formula  symmetry  case  theory  remark  result  expt.
HfSi6Ta2  No. 21  +2.4% biaxial strain in (010), no Poisson relaxation  WC  -  density of states within about 0.2 eV of the Fermi level 0.233 states/eV per atom  -
AlBiInP  No. 6  -  DFT-LDA  -  bulk modulus 56 GPa  -
rocksalt silicon carbide  -  -  vdW-DF-cx  doubtful: it includes the strain energy of another functional's geometry  energy relative to the R3m structure 660.5 meV/atom  -
Cl8HfZr  No. 3  -  DFT-LDA  doubtful  hole mass (harmonic mean over directions) 1.855 m_e  -
HfO8Zr3  No. 121  (001)-plane biaxial strain: +0.75%  DFT (PBE)  -  lattice constant a 5.153 Å; lattice constant c 10.51 Å; density 6.903 g/cm³; mean distance to the nearest neighbour 2.083 Å; strain normal to the (001) plane -0.302 %  -
InAlSb2  F-43m  -  PET-MAD-S 1.6 (machine-learned potential)  -  formation energy -0.24 eV per atom  -
stannic oxide (SnO2)  No. 194  -  DFT (PBEsol)  -  mean electron effective mass 0.25 electron masses  SnO2 (P42/mnm): electron mass = 0.3 m_e (density-of-states)
Ge5Sn7  No. 156  -  GFN1-xTB (tight binding)  -  volume 29.5 Å³ per atom  -